DFT results

We ran PBE0-D3(BJ) on gaseous SnH3 and found that its distance from the central Sn to the ligand H atom is 1.716 Å, its IAO charge on the central Sn is 0.38 e and its net atomic charge of the central tin atom by Bader partitioning is 1.01 e.

We ran ωB97X-D3(BJ) on gaseous SnHMe (name: hydrido(methyl)tin) and found that its central atom–ligand distance d(Sn–H) is 1.770 Å, its Sn–C interatomic distance is 2.175 Å and its C–Sn–H angle is 93 deg.

We ran ωB97X-D3(BJ) on gaseous SnH2(NMe3) (name: dihydrido(trimethylamine)tin) and found that its central atom–ligand distance d(Sn–H) is 1.774 Å, its Sn–N interatomic distance is 2.357 Å, its H–Sn–H angle is 93 deg and its H–Sn–N angle is 86 deg.

When the ligand-exchange pathway from SnCl4 + AlH(CH3)2 to SnHCl3 + Al(CH3)2Cl in the gas phase is calculated with ωB97X-D3(BJ), the r(Sn–H) for the bond formed in the first product is 1.69 Å, the Mayer bond order of the new Sn-H bond in the first product is 0.91, the Hirshfeld stockholder charge on the first product's tin atom is 0.55 e, the length of the new aluminum–chlorine bond in the second reaction product is 2.11 Å, the Mayer bond order of the new Al-Cl bond in the second product is 1.14 and the net charge on Al in the second product from Hirshfeld population analysis is 0.58 e.

When gaseous SnH(OMe)2⁺ (singlet, cation of: hydridodimethoxotin) is calculated with ωB97X-D3(BJ), the central atom–ligand distance d(Sn–H) is 1.670 Å, the central atom–ligand distance d(Sn–O) is 1.874 Å, the narrowest H–Sn–O angle is 122 deg, the ∠(H–Sn–O)_max is 127 deg and the O–Sn–O angle is 111 deg.